DFT results

compound  case  functional  remark  atoms-in-molecules (AIM) Bader charge of Al [e]  net Bader charge of all ligands [e]  displacement of the Al atom away from the surface [Å]  shortest bond length between the Al atom and the surface [Å]  CN of Al to the surface (remaining bonds, excluding ligands)
six-coordinate site of α-AlF3(01-12)  top Al atom (originally bonded to 6 F) carrying 3 CH3COO (the surface has 3 F fewer), 1.92 nm² cell  r2SCAN+rVV10  a state may be metastable  2.64  -2.52  -0.01  1.79  3
(0001) surface of fluorinated α-Al2O3, 10.2 F atoms/nm²  top Al atom (originally bonded to 3 F and 3 O) carrying 1 THF, in a rebuilt form of the surface, 1.37 nm² cell  r2SCAN+rVV10  the surface has many rebuilt forms, and lower ones may exist  2.61  0.05  0.06  1.78  5